Formula & Space group & System & Functional & Remark & Result \\
\hline
Nb-Co compound NbCo2 & Fd-3m, No. 227 & Ti atom occupying a Nb lattice site, site fraction 1/8 & GGA-PBEsol & - & near-Fermi-level density of states (DOS, window half-width ≈ 0.4 eV) 1.490 states/eV per atom \\
Fe-Co-Pt compound Fe4Co3Pt & P4/mmm, No. 123 & - & GGA-PBE & - & near-Fermi-level density of states (DOS, window half-width ≈ 0.4 eV) 0.900 states/eV per atom; spin polarization near the Fermi level -65.34 %; highest spin magnetic moment among all atomic sites 2.833 μB \\
InSb3Te6 & R3m, No. 160 & As atom occupying a Te lattice site (site 2 of 6), site fraction 1/24 & DFT-LDA & doubtful & near-Fermi-level density of states (DOS, window half-width ≈ 0.4 eV) 0.191 states/eV per atom \\
Hf3CN2 & P-3m1, No. 164 & - & GGA-PBEsol & - & near-Fermi-level density of states (DOS, window half-width ≈ 0.4 eV) 0.242 states/eV per atom \\
Rh-Co compound RhCo3 & P-6m2, No. 187 & - & LAK & - & near-Fermi-level density of states (DOS, window half-width ≈ 0.4 eV) 0.736 states/eV per atom; spin polarization near the Fermi level -58.15 %; highest spin magnetic moment among all atomic sites 1.983 μB \\
HfMoN2 (hafnium molybdenum nitride) & P-6m2, No. 187 & Zr atom occupying a Hf lattice site, doped with 25% zirconium & GGA-PBEsol & - & near-Fermi-level density of states (DOS, window half-width ≈ 0.4 eV) 0.292 states/eV per atom \\
Sc3Hf3FeTe2 (scandium hafnium iron telluride) & Amm2, No. 38 & - & GGA-PBE & doubtful & near-Fermi-level density of states (DOS, window half-width ≈ 0.4 eV) 0.889 states/eV per atom \\
ordered Hf0.8Zr0.2N & Cm, No. 8 & - & GGA-PBEsol & - & near-Fermi-level density of states (DOS, window half-width ≈ 0.4 eV) 0.330 states/eV per atom \\
HfZr2N3 (hafnium zirconium nitride) & Immm, No. 71 & - & GGA-PBE & - & near-Fermi-level density of states (DOS, window half-width ≈ 0.4 eV) 0.323 states/eV per atom; maximum phonon frequency at Γ (simulation cell) 499.4 1/cm; intraband plasma frequency ωp (isotropic average) 7.915 eV; directionally averaged resistivity–mean free path product 7.681 10⁻¹⁶ Ω m²; E_mix (ref. HfN and ZrN, both Fm-3m) -5.255 meV per atom \\
niobium(IV) sulfide (NbS2) & - & neutral vacant Nb site in a sheet, supercell of 36 atoms & GGA-PBE & doubtful & near-Fermi-level density of states (DOS, window half-width ≈ 0.4 eV) 0.639 states/eV per atom \\
ZrNi5 & F-43m & neutral Ni vacancy (6-fold site), 24-atom cell & DFT-LDA & doubtful & near-Fermi-level density of states (DOS, window half-width ≈ 0.4 eV) 1.113 states/eV per atom; spin polarization near the Fermi level -2.70 %; total spin magnetic moment of the cell 0.382 μB \\
IrPt3Si4 (iridium platinum silicide) & Pm, No. 6 & Ga atom occupying a Si lattice site (site 1 of 4), doped with 25% gallium & r²SCAN & - & near-Fermi-level density of states (DOS, window half-width ≈ 0.4 eV) 0.167 states/eV per atom \\
ordered Ge1.5Si1.5C & P3m1, No. 156 & Al atom occupying a Ge lattice site (next to 1 Ge and 3 Si), site fraction 1/12 & r²SCAN & - & near-Fermi-level density of states (DOS, window half-width ≈ 0.4 eV) 0.129 states/eV per atom \\
ordered FeSe0.5Te0.5 & P-6m2, No. 187 & - & DFT-LDA & - & near-Fermi-level density of states (DOS, window half-width ≈ 0.4 eV) 1.075 states/eV per atom; spin polarization near the Fermi level -50.01 %; highest spin magnetic moment among all atomic sites 2.463 μB \\
Cs2GeCS & P-6m2 & Sb substituting for Ge, 1 in 7 & PBE+D3 & - & near-Fermi-level density of states (DOS, window half-width ≈ 0.4 eV) 0.439 states/eV per atom \\
Hf3WC4 (hafnium tungsten carbide) & R-3m, No. 166 & neutral vacant C site (next to 6 Hf), supercell of 32 atoms & GGA-PBEsol & - & near-Fermi-level density of states (DOS, window half-width ≈ 0.4 eV) 0.260 states/eV per atom \\
ordered ZrS1.5Te0.5 & P3m1, No. 156 & neutral vacant Te site, supercell of 24 atoms & r2SCAN+D3(BJ)-ATM+SOC & - & near-Fermi-level density of states (DOS, window half-width ≈ 0.4 eV) 0.443 states/eV per atom \\
TaWSe4 & P-6m2 & As substituting for Se (next to 3 W), under +0.5% of biaxial strain in the (0001) plane, 2.78% As & DFT-LDA & doubtful: the cells may differ in a second way, such as a distortion that only some of them made, so their differences needn't come from the stated change & near-Fermi-level density of states (DOS, window half-width ≈ 0.4 eV) 0.400 states/eV per atom \\
Zr2As3Se & P4mm, No. 99 & neutral vacant Zr site (next to 8 As and 1 Se), supercell of 24 atoms & SCAN & - & near-Fermi-level density of states (DOS, window half-width ≈ 0.4 eV) 0.312 states/eV per atom \\
monoclinic trinickel tetraselenide & - & - & r²SCAN & - & near-Fermi-level density of states (DOS, window half-width ≈ 0.4 eV) 0.608 states/eV per atom \\
TaSiC2 & P3m1, No. 156 & vanadium atom occupying a Ta lattice site, site fraction 1/9 & GGA-PBEsol & - & near-Fermi-level density of states (DOS, window half-width ≈ 0.4 eV) 0.411 states/eV per atom \\
NaLaNi4Si2 & P-6m2 & - & DFT-LDA & - & near-Fermi-level density of states (DOS, window half-width ≈ 0.4 eV) 0.649 states/eV per atom \\
HgReO3 (mercury rhenium oxide) & Pm-3m, No. 221 & Ga atom occupying a Re lattice site, site fraction 1/8 & AM05 & - & near-Fermi-level density of states (DOS, window half-width ≈ 0.4 eV) 0.474 states/eV per atom \\
dhcp palladium & P6_3/mmc, No. 194 & neutral vacancy (site 1 of 2), biaxial ε∥ = +1% on (0001), 36 atoms/cell & GGA-PBE & doubtful & near-Fermi-level density of states (DOS, window half-width ≈ 0.4 eV) 1.686 states/eV per atom \\
Ta-W-Co compound TaWCo4 & P-6m2, No. 187 & - & r²SCAN & - & near-Fermi-level density of states (DOS, window half-width ≈ 0.4 eV) 1.357 states/eV per atom \\
Sc-Ta-Al compound Sc2Ta2Al3 & Cmmm, No. 65 & neutral Al on the Sc site, supercell of 28 atoms & GGA-PBEsol & - & near-Fermi-level density of states (DOS, window half-width ≈ 0.4 eV) 0.547 states/eV per atom \\
MgSnSb2 (magnesium tin antimonide) & R3m, No. 160 & neutral Cu interstitial, supercell of 28 atoms & DFT-LDA & - & near-Fermi-level density of states (DOS, window half-width ≈ 0.4 eV) 0.229 states/eV per atom \\
NaCl-type lutetium monobismuthide & - & Hf atom occupying a Lu lattice site, doped with 12.5% hafnium & GGA-PBE & - & near-Fermi-level density of states (DOS, window half-width ≈ 0.4 eV) 0.247 states/eV per atom \\
NbTi3C4 (niobium titanium carbide) & R-3m, No. 166 & Cl atom occupying a C lattice site (next to 6 Ti), site fraction 1/16 & SCAN & - & near-Fermi-level density of states (DOS, window half-width ≈ 0.4 eV) 0.285 states/eV per atom \\
WSiC2 & R3m, No. 160 & - & GGA-PBE & - & near-Fermi-level density of states (DOS, window half-width ≈ 0.4 eV) 0.404 states/eV per atom \\
Ge9Sn2C & Cm, No. 8 & - & PBE+D3 & - & near-Fermi-level density of states (DOS, window half-width ≈ 0.4 eV) 0.074 states/eV per atom \\
ordered HgGaSe1.5Te0.5 & P3m1, No. 156 & - & revPBE+D3(BJ) & - & near-Fermi-level density of states (DOS, window half-width ≈ 0.4 eV) 0.432 states/eV per atom \\